Ti(CH3)Cl3 adsorbed on Si/Ti-terminated Ti5Si3(0001) was studied in detailed balance with unit sticking on optB88-vdW//rev-vdW-DF2 (remark: the same calculation in rev-vdW-DF2 missed its lab check on binding energies; the program warned about an electronic state; some starts fell apart, so it may be short-lived), where its log10 of the desorption rate constant in s⁻¹ (200 °C) equals -10.8, its log10 of the desorption rate constant in s⁻¹ (300 °C) equals -5.8 and its log10 of the desorption rate constant in s⁻¹ (400 °C) equals -2.3.
Within r²SCAN on HSE06 geometries, the sulfur-silicon pair (S(O)–Si(Hf)) in monoclinic hafnium oxide (charge +1, spin 1/2, on the O site with 4 Hf at a mean 2.20 Å, about C1 symmetry, nucleus: O with 3 Hf at 2.12 to 2.19 Å and 1 S at 2.35 Å, 2.35 Å from the atom with the most spin) (remark: this charge is never the stable one; in a test radical the isotropic part was over 25% off the all-electron value) is found to have an isotropic ¹⁷O hyperfine coupling a of -95.2 MHz and an axial ¹⁷O hyperfine coupling b (A∥ = a + 2b) of -57.0 MHz.
Within HSE06 hybrid DFT, bismuth-site tin (Sn(Bi)) in alpha-bismuth selenide (atoms exchanged with reservoirs of the pure elements) (remark: not checked against measurements) is found to have a formation energy with Fermi level in mid gap of 0.18 eV, a most stable charge with Fermi level in mid gap of 1 e, a formation energy with Fermi level at valence band top (charge +1) of -0.23 eV and a formation energy with Fermi level at valence band top (charge -1) of 0.82 eV.
the reaction Si3H8* → SiH3SiH2SiH2* + H* on Ni/Si-terminated NiSi(111) precovered with 1.9 acac per nm² (1.54 nm² cell, acac: acetylacetonate) was studied in harmonic transition-state theory on optB88-vdW//rev-vdW-DF2 (remark: the same calculation in rev-vdW-DF2 missed its lab check on clean surfaces' barriers), where its log10 of the backward rate constant in s⁻¹ (300 °C, per site at unit coverages) equals 1.4 and its log10 of the reaction probability per collision from the gas (300 °C, if the layer doesn't block it) equals -2.1.